Computed values

| Formula | Case | Theory | Remark | La Bader charge, initial configuration of migration [e] | N↑ − N↓ in the initial state of migration [μB] | d_NN(La) in the initial state of migration [Å] | Lattice strain energy of the amorphous network before the migration jump [eV] |
|---|---|---|---|---|---|---|---|
| extra La atom in porous organosilicate glass (SiCOH) with two methyl groups to three Si | defect charge +1, ensemble average over cells | r2SCAN meta-GGA | the glass is a bond-switching model | 2.17 | 0.0 | 2.13 | 9.26 |